Calculated properties

When the band of the symmetric Si-C stretch of CH3 bonded to Si (mixed with the Si-N stretch of N bonded to two C and Si; one mode per cell) at the reacting site after the step N-H* + SiMe2(NMe2)2 → N-SiMe2(NMe2)* + HNMe2 on β-Si3N4(0001) with 6.0 NH2/nm² and 6.0 NH/nm² (1.5 nm² cell) is calculated with PBEsol (remark: not checked against measurements; the product may have lower forms), the IIR per cell (E ⊥ surface) is 1.9 km/mol. We ran PBEsol on the band of the umbrella of CH3 bonded to C (one mode per cell) at the reacting site after the step O-H* + Si(nPr)(OMe)3 → O-Si(nPr)(OMe)2* + MeOH on amorphous SiO2 with 4.1 OH per nm² (1.5 nm² cell) (remark: not checked against measurements; one small patch, and a learned potential made the glass; the product may have lower forms) and found that its IIR per cell (E ⊥ surface) is 2.3 km/mol. When the band of the Mo-O stretch of O bonded to Al and Mo (one mode per cell) at the reacting site before the step O-H* + O-MoF5* → (O)2MoF4* + HF (earlier: MoF6 binds at O-H and loses F as HF) on α-Al2O3(0001) (hydroxylated, bridging OH: 15.3 nm⁻²) (1.4 nm² cell) is calculated with PBEsol (remark: not checked against measurements), the IIR per cell (E ⊥ surface) is 150 km/mol. When the band of the bend of SiH bonded to three Si (2 modes per cell) at the reacting site after the step SbH3(g) → SbH2* + H* (at the two atoms of one dimer (bare Si and bare Si)) on bare silicon (001) surface with a 2×1 reconstruction (2.4 nm² cell) is calculated with PBEsol (remark: not checked against measurements; the product may have lower forms), the IIR per cell (E ⊥ surface) is 0.4 km/mol. We ran r²SCAN+rVV10 on the band of the umbrella of CH3 bonded to C (mixed with the wag of CH2 bonded to C and N; 3 modes per cell) at the reacting site after the step Ge-H* + Hf(NEtMe)4 → Ge-Hf(NEtMe)3* + HNEtMe on Ge(100)-(2×1), with one H on each dimer atom (1.3 nm² cell) (remark: not checked against measurements; this method's intensities are noisy on Si and Ge, and weak ones by twofold or more; the product may have lower forms) and found that its IIR per cell (E ⊥ surface) is 15 km/mol. We ran PBEsol on the band of the umbrella of CH3 bonded to N (mixed with the antisymmetric deformation of CH3 bonded to N; 2 modes per cell) at the reacting site after the step SiMe3(NMe2) → SiMe3* + NMe2* on HfO2(-111) (monoclinic, clean surface) (1.3 nm² cell) (remark: not checked against measurements; the product may have lower forms; rough, from few k-points) and found that its integrated IR absorption intensity per cell, summed over both in-plane polarisations is 11 km/mol. We ran PBEsol on the band of the N-H stretch of hydrogen-bonded NH bonded to three Al (one mode per cell) at the reacting site after the step N-H* + MoO2Cl2 → N-MoO2Cl* + HCl on AlN(10-10), with one NH2 on each top Al and one H on each top N (0.9 nm² cell) (remark: not checked against measurements; the product may have lower forms; rough, from few k-points) and found that its integrated IR absorption intensity per cell, summed over both in-plane polarisations is 470 km/mol. When the band of the B-F stretch of F bonded to B and Ru (one mode per cell) at the reacting site before the step F* + BF2* → BF3 (earlier: BF3 dissociates at its bond to F) on adsorbate-free Ru(0001) (1.0 nm² cell) is calculated with PBEsol (remark: not checked against measurements), the IIR per cell (E ⊥ surface) is 37 km/mol.